We ran r²SCAN+rVV10 on Ge2In2S5 (space group P-3m1) and found that its electron band mass is 0.31 m_e.
When phosphorus (space group R-3m) is calculated with rev-vdW-DF2, the electron band mass is 0.41 m_e. Measurements on P (black phosphorus, Cmce) find an electron mass of 0.38 m_e (single crystal, cyclotron mass, field perpendicular to ab plane, 10.4 meV, cyclotron resonance).